r2SCAN+SOC predicts that the (110) surface of NbO-type WN (12.5 Å thick film) has a surface energy per unit area of 3.56 J m⁻². r²SCAN predicts that ZnCdGePbAs4 (C2, No. 5) has a D_calc of 6.048 g/cc, a mean distance to the closest neighbouring atom of 2.511 Å, an average distance from Zn to its 4 nearest neighbors of 2.451 Å and an average distance from Cd to its 4 nearest neighbors of 2.625 Å. mBEEF predicts that CdHg3Se3S (R3m) has a cell volume per atom of 28.7 Å3/atom. PBEsol gives a Ga_{Si} center (next to 1 Ge and 3 Si) in SnSiGe2 (P3m1, No. 156) (1 of 8 replaced) (remark: doubtful) a density of electronic states g(E) within roughly 0.4 eV on either side of the Fermi level of 0.148 states/eV per atom. r²SCAN gives the (010) surface of Nb5Al (Cmmm) (20.4 Å film) a density of electronic states g(E) within roughly 0.2 eV on either side of the Fermi level of 0.953 states/eV per atom. PBEsol gives Hf substituting for Sc in NaScP2S6 (Fdd2) (1 in 4) a substitutional energy of 1.79 eV. r²SCAN gives a Si_{In} center in RbInAs (C2/m, No. 12) (1 of 12 replaced) a cell parameter a of 11.27 Å, a lattice parameter b of 4.455 Å, a unit-cell edge length c of 8.069 Å, an avg. dopant–NN distance (4 neighbors) of 2.575 Å and a volume change per atom of -0.356 %. PBEsol gives a Sb_{Pt} center in PtAg3 (Pm-3m, No. 221) (1 of 8 replaced) a density of electronic states g(E) within roughly 0.4 eV on either side of the Fermi level of 0.286 states/eV per atom. r²SCAN predicts that a Ga_{Ti}^× center (site 2 of 2) in Ti4GaSiC2 (P-6m2, No. 187) (relative to the pure elements, supercell of 32 atoms) has a formation energy E_f of 3.18 eV. r²SCAN predicts that InAlPSb (P3m1, No. 156) has a me* of 0.10 m_e. revTPSS predicts that SnGe2C3Si2 (P1, No. 1) (remark: doubtful: it includes the strain energy of another functional's geometry) has a mixing energy relative to SnGe5Si2 and SnC5Si2 in the I-4 structure of 37.44 meV/atom. r²SCAN gives a Mo_{As} center in BaMg2As2O8 (R-3, No. 148) (1 of 8 replaced) a total spin moment per cell of 1 Bohr magnetons. HSE06 predicts that the (010) surface of Rb4NiO4 (C2/m) (6.3 Å film) has a largest atomic spin magnetic moment of 1.184 Bohr magnetons. rVV10 gives ZnHg2S3 (P1, No. 1) an E_f of -0.37 eV per atom. r²SCAN predicts that the (001) surface of Sc4OsCl4 (C2/c) (12.1 Å film) has a surface energy per unit area of 1.25 J m⁻². r²SCAN predicts that the (100) surface of K2S3 (Cmc21, No. 36) (3.6 Å thick film) has a VBM depth below vacuum of 4.93 eV.